Computed values

| Formula | Functional | Remark | log10 k_fwd (s⁻¹) at 200 °C | log10 k_fwd (s⁻¹) at 300 °C | log10 k_fwd (s⁻¹) at 400 °C | lg(k_rev/s⁻¹) at 300 °C, site-normalised, unit coverages |
|---|---|---|---|---|---|---|
| elementary step *NH → *H + *N on Mo(110) | harmonic transition-state theory on optB88-vdW//rev-vdW-DF2 | the same calculation in rev-vdW-DF2 missed its lab check on barriers | 2.0 | 4.0 | 5.4 | 1.3 |
| Ti(NH₃)Cl* → TiCl* + NH₃* on N/Ti-terminated TiN(100) | harmonic transition-state theory on RPBE//rev-vdW-DF2 | - | 6.0 | 7.2 | 8.0 | 10.7 |